Relaxed structures from a DFT study of Nb on Si's site at the Si core of the Frank partial of vacancy type in SiC (P63mc)

They can include metastable forms and reference structures, such as a clean host or a free molecule. Learned potentials proposed many of the starting structures, and made any amorphous part.

The defect in the dipole's cell (C360NbSi359, charge +1), relaxed in r2SCAN:
720
Lattice="15.9459 -19.0004 0.0069 16.0182 19.0004 0.1043 0 0 12.3107" pbc="T T T"
C 15.935 -9.075 0.032
Si 19.472 -8.436 0.047
C 14.196 -6.49 0.049
C 21.252 -8.995 0.052
Si 24.798 -8.042 0.066
C 19.481 -6.546 0.067
Si 15.981 -5.932 0.064
Si 21.234 -5.867 0.07
C 16.033 -4.059 0.097
C 21.251 -3.997 0.086
C 10.712 -3.709 0.065
Si 17.795 -3.439 0.1
Si 12.55 -3.337 0.098
C 17.878 -1.562 0.134
Si 16.133 -0.935 0.147
Si 21.33 -0.925 0.103
C 21.144 0.897 0.141
Si 19.458 1.561 0.144
C 8.989 2.863 0.118
C 19.47 3.429 0.125
Si 21.221 4.013 0.101
Si 16.025 4.059 0.14
C 10.688 5.603 0.113
Si 7.117 5.745 0.066
C 16.008 5.932 0.116
C 21.266 5.863 0.094
Si 12.455 6.374 0.115
Si 17.765 6.577 0.106
C 7.126 7.654 0.065
C 12.467 8.253 0.095
C 17.767 8.467 0.088
Si 10.658 8.679 0.086
Si 15.99 9.081 0.089
C 10.662 10.563 0.068
C 12.695 -1.511 0.177
Si 10.983 -0.871 0.229
C 16.126 0.932 0.177
Si 14.387 1.551 0.198
C 14.291 3.41 0.154
Si 10.732 3.744 0.15
C 11.046 0.917 0.287
Si 9.225 1.022 0.395
Si 6.357 0.231 1.224
C 4.494 -0.356 1.35
C 8 -3.318 1.407
Si 4.459 -2.305 1.422
Si 0.793 0.324 1.436
C 25.26 0.457 1.435
C 16.782 -16.753 1.478
C 18.616 -14.2 1.523
C 13.227 -14.044 1.51
Si 15.028 -13.491 1.52
Si 20.405 -13.519 1.549
C 15.038 -11.573 1.546
C 9.726 -11.11 1.524
Si 13.282 -10.828 1.541
C 7.945 -8.388 1.505
Si 11.513 -8.15 1.541
C 6.166 -5.673 1.479
Si 7.971 -5.223 1.464
C 2.63 -2.901 1.451
Si 24.226 -1.102 1.52
Si 27.178 0.53 1.548
C 6.349 2.285 1.48
Si 2.665 2.878 1.474
C 20.4 -11.588 1.575
Si 18.607 -10.997 1.563
C 18.598 -9.095 1.581
C 13.264 -8.935 1.557
C 23.924 -8.746 1.602
Si 16.829 -8.458 1.576
Si 22.118 -8.306 1.595
C 16.846 -6.567 1.6
C 22.119 -6.433 1.607
C 11.52 -6.268 1.557
Si 18.611 -5.937 1.609
Si 13.34 -5.834 1.59
Si 23.866 -5.709 1.602
C 18.652 -4.06 1.634
C 13.4 -3.984 1.632
C 23.845 -3.878 1.601
Si 15.183 -3.419 1.641
Si 20.4 -3.404 1.633
Si 9.819 -3.012 1.607
Si 25.506 -2.978 1.594
C 29.113 -2.935 1.58
C 30.897 -0.307 1.555
Si 22.058 1.521 1.56
C 27.354 2.511 1.587
Si 29.183 3.022 1.593
Si 8.038 3.306 1.631
C 22.058 3.368 1.637
Si 23.857 3.777 1.573
C 8.028 5.217 1.617
C 23.924 5.628 1.607
C 18.639 5.936 1.649
Si 25.748 5.989 1.613
Si 9.775 6.096 1.644
Si 20.411 6.517 1.636
C 9.796 7.981 1.627
Si 7.981 8.372 1.606
C 15.123 8.424 1.632
C 20.416 8.395 1.622
Si 23.994 8.723 1.614
Si 13.328 8.941 1.63
Si 18.653 9.082 1.623
C 13.319 10.841 1.61
C 18.642 10.978 1.608
Si 11.511 11.295 1.604
Si 22.203 11.418 1.604
Si 16.858 11.635 1.606
C 11.498 13.213 1.593
C 16.843 13.556 1.589
Si 13.222 14.087 1.589
Si 18.641 14.175 1.581
Si 14.977 16.754 1.567
C 15.281 -1.554 1.685
C 20.505 -1.535 1.666
Si 13.551 -0.916 1.714
Si 18.734 -0.935 1.676
C 13.571 0.926 1.747
C 18.707 0.933 1.723
Si 16.957 1.565 1.717
C 11.679 3.32 1.701
C 16.894 3.44 1.682
Si 13.408 3.99 1.689
Si 18.632 4.065 1.666
C 13.371 5.841 1.658
Si 15.122 6.538 1.652
C 9.952 -1.181 1.797
Si 11.829 1.506 1.801
C 8.767 -0.07 2.042
C 7.284 -0.56 2.609
Si 7.182 -2.51 2.901
Si 3.568 0.306 2.923
C 14.041 -16.695 3.02
Si 15.875 -16.098 3.024
Si 8.847 -7.849 3.043
C 8.833 -5.95 3.021
Si 5.314 -4.945 3.011
C 5.347 -3.002 2.971
C 1.721 -0.324 2.964
C 3.587 2.238 3.004
Si 5.404 2.908 3.028
C 15.912 -14.174 3.053
Si 17.712 -13.556 3.066
Si 12.373 -13.313 3.053
C 17.716 -11.637 3.095
C 12.375 -11.396 3.075
Si 15.941 -10.971 3.089
Si 21.263 -10.886 3.122
Si 10.634 -10.574 3.064
C 15.935 -9.075 3.109
C 21.253 -8.995 3.129
C 10.598 -8.682 3.073
Si 14.177 -8.369 3.102
Si 19.474 -8.434 3.125
Si 24.798 -8.043 3.142
C 14.197 -6.49 3.126
C 19.485 -6.542 3.145
C 24.8 -6.167 3.14
Si 15.983 -5.931 3.142
Si 21.239 -5.864 3.149
Si 10.662 -5.573 3.095
Si 26.526 -5.276 3.137
C 10.711 -3.709 3.142
Si 23.008 -3.319 3.146
C 26.498 -3.333 3.131
Si 28.175 -2.333 3.118
C 23.21 -1.386 3.146
C 28.086 -0.278 3.081
Si 29.977 0.353 3.095
Nb 24.059 1.133 3.118
C 24.646 3.075 3.142
Si 26.533 3.279 3.135
C 5.382 4.871 3.08
Si 7.116 5.745 3.143
Si 23.074 6.332 3.149
C 7.126 7.654 3.142
C 10.662 10.564 3.145
C 21.304 10.849 3.145
C 15.975 10.982 3.149
Si 14.175 11.552 3.146
Si 19.539 11.59 3.143
C 14.149 13.493 3.13
C 19.53 13.508 3.124
Si 15.932 14.188 3.125
C 15.906 16.117 3.107
Si 17.731 16.751 3.093
C 16.035 -4.059 3.174
C 21.266 -3.987 3.166
Si 17.796 -3.437 3.177
Si 12.55 -3.338 3.175
C 17.881 -1.562 3.21
Si 16.135 -0.937 3.224
Si 21.387 -0.92 3.2
Si 19.586 1.578 3.24
C 8.989 2.863 3.195
C 14.295 3.41 3.232
C 19.496 3.43 3.21
Si 10.732 3.744 3.227
Si 21.242 4.001 3.196
Si 16.03 4.06 3.218
C 26.586 5.215 3.151
C 10.688 5.604 3.191
C 16.01 5.931 3.193
C 21.277 5.854 3.176
Si 12.455 6.374 3.192
Si 17.767 6.576 3.185
C 23.076 8.203 3.152
C 12.467 8.253 3.172
C 17.768 8.466 3.166
Si 10.658 8.68 3.164
Si 21.321 8.961 3.157
Si 15.99 9.08 3.167
C 12.693 -1.512 3.254
Si 10.981 -0.871 3.306
C 16.132 0.929 3.254
C 21.429 0.94 3.276
Si 14.391 1.55 3.274
C 11.045 0.917 3.365
Si 9.224 1.022 3.472
Si 6.356 0.231 4.302
C 4.494 -0.356 4.428
Si 7.971 -5.223 4.542
C 8 -3.318 4.485
C 2.63 -2.9 4.529
Si 4.459 -2.304 4.5
Si 0.797 0.324 4.515
C 16.784 -16.753 4.556
C 18.617 -14.2 4.601
C 13.23 -14.043 4.588
Si 15.031 -13.49 4.596
Si 20.406 -13.519 4.627
C 15.039 -11.572 4.623
C 9.729 -11.104 4.601
Si 18.607 -10.997 4.64
Si 13.282 -10.828 4.616
C 13.264 -8.935 4.633
C 7.945 -8.387 4.582
Si 11.513 -8.15 4.618
C 11.52 -6.268 4.634
C 6.166 -5.673 4.557
C 30.904 -0.307 4.637
C 25.4 0.347 4.605
Si 27.262 0.498 4.623
C 6.349 2.285 4.558
Si 2.666 2.878 4.552
Si 14.981 16.754 4.646
C 20.4 -11.588 4.652
C 18.598 -9.095 4.657
C 23.924 -8.746 4.68
Si 16.83 -8.458 4.654
Si 22.118 -8.308 4.673
C 16.847 -6.566 4.677
C 22.119 -6.436 4.685
Si 18.612 -5.936 4.686
Si 13.34 -5.834 4.666
Si 23.867 -5.719 4.682
C 18.655 -4.059 4.709
C 13.4 -3.985 4.709
C 23.85 -3.891 4.685
Si 15.183 -3.42 4.717
Si 20.404 -3.401 4.709
Si 9.818 -3.012 4.684
Si 25.524 -3.022 4.683
C 29.117 -2.936 4.66
C 20.514 -1.529 4.734
Si 24.274 -1.161 4.713
Si 18.744 -0.936 4.745
C 27.368 2.503 4.669
Si 29.193 3.023 4.67
Si 8.037 3.306 4.708
Si 23.864 3.818 4.7
C 8.028 5.217 4.695
C 23.927 5.653 4.688
C 13.371 5.841 4.734
C 18.642 5.934 4.726
Si 25.753 5.998 4.691
Si 9.775 6.096 4.721
Si 15.122 6.538 4.729
Si 20.413 6.515 4.716
C 9.796 7.981 4.705
Si 7.981 8.372 4.683
C 15.122 8.424 4.709
C 20.417 8.394 4.698
Si 23.994 8.726 4.692
Si 13.328 8.941 4.707
Si 18.654 9.082 4.701
C 13.319 10.841 4.688
C 18.642 10.978 4.685
Si 11.511 11.295 4.682
Si 22.202 11.419 4.682
Si 16.858 11.635 4.684
C 11.497 13.215 4.672
C 16.842 13.556 4.667
Si 13.223 14.086 4.668
Si 18.64 14.176 4.659
C 15.281 -1.555 4.759
Si 13.551 -0.917 4.79
C 13.571 0.925 4.82
C 18.748 0.933 4.775
Si 16.98 1.565 4.777
C 11.68 3.32 4.777
C 16.901 3.439 4.757
C 22.076 3.379 4.76
Si 13.408 3.99 4.765
Si 18.64 4.062 4.753
C 9.951 -1.181 4.874
Si 11.829 1.506 4.877
Si 22.14 1.552 4.949
C 8.765 -0.07 5.12
C 7.284 -0.56 5.687
C 5.347 -3.002 6.049
Si 7.182 -2.509 5.979
C 1.722 -0.324 6.044
Si 3.569 0.306 6.002
Si 24.573 1.259 5.994
C 14.045 -16.694 6.1
Si 15.878 -16.097 6.102
C 15.913 -14.173 6.131
Si 17.713 -13.556 6.143
Si 12.383 -13.301 6.132
Si 10.636 -10.57 6.143
Si 8.847 -7.848 6.121
C 8.833 -5.95 6.098
Si 5.314 -4.945 6.088
C 3.587 2.238 6.082
Si 5.405 2.908 6.106
C 17.716 -11.637 6.172
C 12.38 -11.388 6.153
Si 15.941 -10.971 6.166
Si 21.264 -10.887 6.199
C 15.935 -9.075 6.185
C 21.252 -8.996 6.207
C 10.599 -8.68 6.151
Si 14.177 -8.369 6.178
Si 19.473 -8.436 6.203
Si 24.799 -8.045 6.221
C 14.197 -6.49 6.203
C 19.482 -6.546 6.222
C 24.801 -6.17 6.221
Si 15.982 -5.931 6.219
Si 21.235 -5.869 6.227
Si 10.662 -5.573 6.172
Si 26.528 -5.279 6.223
C 16.034 -4.059 6.25
C 21.256 -3.997 6.243
C 10.711 -3.709 6.219
Si 22.994 -3.328 6.23
C 26.506 -3.343 6.222
Si 28.179 -2.337 6.201
C 23.163 -1.425 6.221
C 28.105 -0.278 6.174
Si 29.985 0.353 6.184
C 24.694 3.085 6.204
Si 26.556 3.322 6.215
C 5.382 4.872 6.158
C 26.598 5.241 6.227
Si 7.117 5.745 6.221
Si 23.071 6.341 6.233
C 7.126 7.654 6.22
C 23.075 8.209 6.231
C 12.467 8.253 6.25
C 17.768 8.466 6.243
Si 10.659 8.679 6.242
Si 21.32 8.963 6.235
Si 15.99 9.08 6.244
C 10.663 10.563 6.223
C 21.304 10.85 6.223
C 15.975 10.983 6.226
Si 14.175 11.551 6.224
Si 19.538 11.59 6.221
C 14.149 13.493 6.209
C 19.529 13.509 6.202
Si 15.931 14.188 6.204
C 15.907 16.117 6.187
Si 17.732 16.751 6.172
Si 17.797 -3.438 6.252
Si 12.549 -3.338 6.252
C 17.882 -1.561 6.278
C 12.693 -1.512 6.33
Si 16.136 -0.936 6.295
Si 21.368 -0.92 6.294
C 16.14 0.93 6.315
Si 14.395 1.55 6.343
Si 19.544 1.559 6.35
C 8.988 2.863 6.273
C 14.295 3.409 6.306
C 19.49 3.426 6.297
Si 10.732 3.744 6.304
Si 21.236 4.01 6.304
Si 16.03 4.058 6.294
C 10.687 5.604 6.268
C 16.009 5.931 6.269
C 21.272 5.861 6.26
Si 12.455 6.374 6.269
Si 17.767 6.576 6.262
Si 10.981 -0.871 6.383
C 11.043 0.917 6.44
C 21.295 0.915 6.427
Si 9.223 1.022 6.549
Si 6.356 0.231 7.38
C 4.494 -0.356 7.506
C 16.784 -16.753 7.635
C 6.166 -5.672 7.635
Si 7.971 -5.223 7.62
C 8.001 -3.317 7.562
C 2.63 -2.9 7.608
Si 4.459 -2.304 7.578
Si 0.796 0.324 7.596
C 25.268 0.457 7.593
C 6.349 2.285 7.636
Si 2.666 2.878 7.63
C 18.617 -14.2 7.679
C 13.232 -14.04 7.666
Si 15.032 -13.489 7.675
Si 20.406 -13.519 7.704
C 15.04 -11.571 7.7
C 20.4 -11.588 7.73
C 9.729 -11.099 7.679
Si 18.607 -10.997 7.718
Si 13.285 -10.824 7.695
C 18.598 -9.096 7.735
C 13.265 -8.933 7.711
Si 16.828 -8.459 7.731
C 7.945 -8.385 7.66
Si 11.513 -8.148 7.696
C 11.52 -6.267 7.712
Si 13.339 -5.834 7.744
C 29.116 -2.937 7.743
Si 24.234 -1.11 7.737
C 30.904 -0.307 7.72
Si 27.208 0.525 7.683
C 27.368 2.517 7.743
Si 29.193 3.025 7.748
C 16.842 13.557 7.745
Si 13.222 14.085 7.748
Si 18.64 14.176 7.737
Si 14.98 16.754 7.727
C 23.924 -8.748 7.758
Si 22.118 -8.309 7.751
C 16.844 -6.568 7.755
C 22.119 -6.438 7.762
Si 18.609 -5.939 7.764
Si 23.867 -5.717 7.762
C 18.647 -4.064 7.786
C 13.4 -3.984 7.786
C 23.848 -3.894 7.763
Si 15.182 -3.419 7.793
Si 20.394 -3.408 7.788
Si 9.819 -3.012 7.762
Si 25.503 -2.983 7.76
C 15.28 -1.554 7.832
C 20.49 -1.545 7.815
Si 18.728 -0.939 7.825
Si 8.038 3.306 7.786
C 16.89 3.44 7.836
C 22.088 3.364 7.834
Si 23.876 3.805 7.761
Si 13.406 3.99 7.841
Si 18.63 4.063 7.831
C 8.028 5.217 7.773
C 23.93 5.648 7.757
C 13.37 5.841 7.811
C 18.637 5.936 7.804
Si 25.753 6.005 7.77
Si 9.776 6.095 7.799
Si 15.122 6.538 7.805
Si 20.408 6.52 7.796
C 9.796 7.98 7.783
Si 7.981 8.372 7.761
C 15.122 8.424 7.786
C 20.415 8.397 7.777
Si 23.994 8.728 7.771
Si 13.328 8.94 7.785
Si 18.653 9.083 7.778
C 13.32 10.84 7.766
C 18.641 10.979 7.763
Si 11.512 11.294 7.762
Si 22.203 11.42 7.76
Si 16.858 11.635 7.762
C 11.499 13.211 7.755
Si 13.55 -0.916 7.864
C 13.569 0.926 7.891
C 18.69 0.927 7.864
Si 16.951 1.564 7.859
C 11.678 3.32 7.853
C 9.953 -1.18 7.952
Si 11.828 1.506 7.951
Si 22.169 1.522 8.018
C 8.767 -0.07 8.197
C 7.285 -0.559 8.765
C 5.348 -3.002 9.127
Si 7.183 -2.509 9.057
C 1.722 -0.324 9.123
Si 3.569 0.306 9.08
Si 24.461 1.283 9.07
C 14.04 -16.693 9.178
Si 15.875 -16.098 9.18
C 15.912 -14.173 9.209
Si 17.712 -13.556 9.221
Si 12.382 -13.298 9.209
C 12.382 -11.386 9.23
Si 15.941 -10.971 9.245
Si 10.637 -10.569 9.221
C 10.599 -8.679 9.229
Si 8.847 -7.848 9.2
C 8.834 -5.949 9.177
Si 5.314 -4.945 9.166
C 28.056 -0.272 9.24
C 3.586 2.238 9.16
Si 5.405 2.908 9.184
C 5.382 4.871 9.236
Si 17.731 16.751 9.25
C 17.716 -11.637 9.25
Si 21.263 -10.887 9.277
C 15.934 -9.075 9.264
C 21.252 -8.996 9.285
Si 14.177 -8.368 9.257
Si 19.472 -8.437 9.28
Si 24.799 -8.044 9.3
C 14.195 -6.49 9.281
C 19.48 -6.547 9.3
C 24.801 -6.171 9.299
Si 15.98 -5.932 9.297
Si 21.235 -5.87 9.303
Si 10.662 -5.572 9.251
Si 26.523 -5.272 9.299
C 16.03 -4.061 9.328
C 21.253 -4.002 9.319
C 10.712 -3.708 9.297
Si 17.79 -3.441 9.33
Si 12.551 -3.337 9.33
Si 22.989 -3.319 9.299
C 26.495 -3.34 9.296
Si 28.162 -2.335 9.276
C 23.149 -1.419 9.283
Si 29.964 0.355 9.255
C 24.695 3.099 9.275
Si 26.544 3.325 9.29
C 26.599 5.246 9.303
C 10.688 5.603 9.346
Si 7.117 5.745 9.299
C 16.006 5.933 9.347
C 21.27 5.857 9.333
Si 23.071 6.333 9.306
Si 12.456 6.374 9.347
Si 17.763 6.578 9.339
C 7.126 7.654 9.298
C 23.075 8.206 9.307
C 12.468 8.252 9.328
C 17.766 8.468 9.32
Si 10.659 8.678 9.32
Si 21.32 8.963 9.312
Si 15.989 9.081 9.321
C 10.663 10.561 9.302
C 21.304 10.851 9.301
C 15.974 10.983 9.304
Si 14.175 11.552 9.302
Si 19.538 11.59 9.299
C 14.149 13.493 9.288
C 19.53 13.509 9.279
Si 15.931 14.188 9.282
C 15.906 16.117 9.266
C 17.867 -1.567 9.357
C 12.696 -1.511 9.408
Si 16.126 -0.936 9.373
Si 21.348 -0.917 9.361
C 16.11 0.929 9.393
Si 14.379 1.551 9.421
Si 19.511 1.555 9.415
C 8.989 2.863 9.35
C 14.287 3.41 9.384
C 19.482 3.426 9.369
Si 10.733 3.744 9.382
Si 21.236 4 9.363
Si 16.021 4.061 9.37
Si 10.984 -0.871 9.461
C 11.047 0.917 9.518
C 21.238 0.911 9.475
Si 9.226 1.022 9.627
Si 6.357 0.231 10.457
C 8.001 -3.317 10.64
C 4.495 -0.356 10.584
C 16.781 -16.753 10.713
C 13.23 -14.041 10.743
C 7.944 -8.387 10.738
C 6.166 -5.673 10.712
Si 7.972 -5.223 10.697
C 2.63 -2.901 10.685
Si 4.46 -2.305 10.656
Si 0.79 0.324 10.672
C 25.23 0.475 10.667
C 6.35 2.285 10.713
Si 2.664 2.877 10.708
C 18.616 -14.2 10.757
Si 15.03 -13.49 10.753
Si 20.405 -13.519 10.782
C 15.04 -11.572 10.779
C 20.4 -11.588 10.808
C 9.728 -11.102 10.756
Si 18.606 -10.998 10.796
Si 13.284 -10.825 10.774
C 18.597 -9.097 10.813
C 13.265 -8.933 10.79
C 23.924 -8.747 10.836
Si 16.828 -8.459 10.809
Si 22.118 -8.308 10.828
Si 11.513 -8.149 10.775
C 16.843 -6.569 10.833
C 22.118 -6.437 10.841
C 11.52 -6.267 10.79
Si 18.607 -5.941 10.841
Si 13.339 -5.834 10.823
Si 23.865 -5.713 10.837
C 23.843 -3.889 10.837
Si 9.82 -3.011 10.84
Si 25.496 -2.974 10.833
C 29.11 -2.933 10.817
Si 24.223 -1.097 10.793
C 30.89 -0.307 10.793
Si 27.17 0.531 10.762
C 27.36 2.518 10.818
Si 29.185 3.024 10.825
Si 23.872 3.798 10.827
C 23.928 5.644 10.835
Si 25.751 6.001 10.846
Si 7.981 8.372 10.839
Si 23.994 8.724 10.848
C 13.319 10.841 10.844
C 18.641 10.979 10.841
Si 11.511 11.296 10.839
Si 22.203 11.419 10.838
Si 16.858 11.635 10.84
C 11.497 13.213 10.83
C 16.843 13.556 10.823
Si 13.22 14.087 10.824
Si 18.641 14.175 10.815
Si 14.974 16.754 10.802
C 18.642 -4.067 10.864
C 13.4 -3.984 10.865
Si 15.183 -3.419 10.873
Si 20.388 -3.413 10.86
C 15.281 -1.553 10.916
C 20.473 -1.556 10.883
Si 13.551 -0.916 10.946
Si 18.715 -0.939 10.897
C 18.644 0.925 10.925
Si 16.925 1.565 10.929
Si 8.038 3.306 10.864
C 11.678 3.32 10.933
C 16.882 3.442 10.91
C 22.08 3.363 10.897
Si 13.406 3.99 10.921
Si 18.622 4.067 10.897
C 8.029 5.217 10.85
C 13.37 5.841 10.89
C 18.634 5.939 10.879
Si 9.776 6.095 10.877
Si 15.122 6.538 10.884
Si 20.406 6.521 10.866
C 9.796 7.98 10.861
C 15.122 8.424 10.865
C 20.415 8.398 10.853
Si 13.328 8.94 10.863
Si 18.652 9.083 10.856
C 9.954 -1.18 11.03
C 13.57 0.927 10.977
Si 11.829 1.506 11.033
Si 22.128 1.514 11.026
C 8.768 -0.07 11.275
C 7.286 -0.56 11.842
Si 7.183 -2.509 12.134
Si 5.315 -4.945 12.244
C 5.348 -3.002 12.204
C 1.72 -0.325 12.197
Si 3.568 0.306 12.156
Si 24.422 1.261 12.193
C 3.586 2.237 12.237
C 14.035 -16.694 12.255
Si 15.872 -16.099 12.258
C 15.91 -14.174 12.287
Si 17.711 -13.557 12.299
Si 12.378 -13.302 12.286
C 17.715 -11.637 12.328
C 12.38 -11.389 12.308
Si 15.94 -10.971 12.323
Si 10.635 -10.574 12.299
C 10.599 -8.682 12.308
Si 14.177 -8.369 12.336
Si 8.847 -7.849 12.277
C 8.834 -5.95 12.254
Si 10.662 -5.572 12.329
C 23.133 -1.41 12.346
C 28.044 -0.27 12.319
Si 29.957 0.356 12.332
Si 5.404 2.908 12.261
C 24.69 3.086 12.349
C 5.382 4.871 12.314
C 15.905 16.117 12.341
Si 17.731 16.751 12.326
Si 21.263 -10.886 12.355
C 24.799 -6.167 12.376
Si 26.523 -5.271 12.372
Si 22.985 -3.315 12.368
C 26.493 -3.337 12.369
Si 28.16 -2.33 12.352
Si 26.535 3.317 12.362
C 26.596 5.239 12.381
Si 23.071 6.328 12.381
C 23.076 8.201 12.386
Si 21.32 8.96 12.39
C 21.304 10.848 12.378
C 15.974 10.983 12.382
Si 14.175 11.552 12.379
Si 19.539 11.589 12.376
C 14.149 13.494 12.364
C 19.53 13.508 12.357
Si 15.931 14.188 12.359
